Computed values

| Formula | Symmetry | System | Method | Result | expt. |
|---|---|---|---|---|---|
| Co2Zr | Fd-3m, #227 | biaxially strained by +1.5% in the (001) plane | PBEsol | theoretical density 8.666 g cm⁻³; mean distance to the closest neighbouring atom 2.538 Å; smallest first-neighbour distance of zirconium 2.797 Å; longest center-to-vertex distance in the Zr coordination polyhedron 2.964 Å; lattice strain perpendicular to the (001) planes -1.435 % | unstrained Co2Zr (Fd-3m): density = 8.46 g/cm³ |
| O8Si3Ti | Cmmm, #65 | - | PBEsol | theoretical density 4.243 g cm⁻³; mean distance to the closest neighbouring atom 1.794 Å; a 6.026 Å; b 6.122 Å; c-axis length 5.519 Å; average distance from the Ti site to its 6 nearest neighbors 1.920 Å | - |